DFT results

r2SCAN-D4/SMD//B3LYP-D4 with 12 explicit outer waters gives the aqueous complexation reaction [Mn(H2O)6]³⁺ + SO4²⁻ = [Mn(SO4)(H2O)5]⁺ + H2O (ligand, in any protonation state: sulfate) (remark: the same calculation in ωB97M-V/SMD missed its lab check; the method's mean absolute error on like measurements is 2.9 log units) a log10 of the stability constant at 25 °C of 10.1.

DFT-HSE06 gives substitutional As on the N site neighboring substitutional Fe on the Ga site in wurtzite GaN (charge -1, spin 2, about C1 symmetry, nucleus: Ga with 4 N at 1.94 to 1.95 Å, 4.64 Å from the atom with the most spin) (remark: the isotropic part lacks core polarization) an isotropic hyperfine parameter a(⁶⁹Ga) of 15.4 MHz and a ⁶⁹Ga anisotropic hyperfine parameter b (A∥ = a + 2b) of 0.99 MHz.

HSE06 on r2SCAN geometries gives a Ga atom (bonded to 5 O at 1.86 to 2.05 Å) in amorphous In-Ga-Zn-O (In:Ga:Zn = 3:1:1) (pristine structure from quench run 5) (remark: such values missed their lab check; a learned potential made the glass) a ⁷¹Ga C_Q of -6.9 MHz.

ωB97M-V//r2SCAN+rVV10 predicts that the reaction Sn(N2H4)* + N2H4(g) → Sn(N2H4)2* at a top Sn atom (originally bonded to 6 F) on SnF4 (001) surface (lateral cell area of 1.65 nm²) (remark: not checked against measurements) has a reaction energy of ligand uptake of -1.20 eV.